tetragonal P42/nmc Hf<sub>0.5</sub>Zr<sub>0.5</sub>O<sub>2</sub> with Lu and Nb substituting 12.5% and 12.5% of the cations, respectively, fully relaxed Hf<sub>12</sub>Zr<sub>12</sub>Lu<sub>4</sub>Nb<sub>4</sub>O<sub>64</sub> supercell, one special quasi-random structure by r2SCAN+rVV10 -> ECN of Nb 4.3, d<sub>mean</sub>(Nb), bond length 1.916 Å, ECN of O 3.1, d<sub>mean</sub>(O), bond length 2.125 Å
Nb-doped t-Hf<sub>0.5</sub>Zr<sub>0.5</sub>O<sub>2</sub> (P42/nmc) with 12.5% of cation sites substituted and 3.12% of cation sites vacant for charge compensation, fully relaxed Zr<sub>14</sub>Hf<sub>13</sub>Nb<sub>4</sub>O<sub>64</sub> supercell, one special quasi-random structure by r2SCAN+rVV10 (remark: the tetragonal cell is distorted, and is tetragonal only on average) -> ECN of Nb 5.3, d<sub>mean</sub>(Nb), bond length 1.968 Å, ECN of Hf 6.8, d<sub>mean</sub>(Hf), bond length 2.144 Å, ECN of Zr 6.4, d<sub>mean</sub>(Zr), bond length 2.136 Å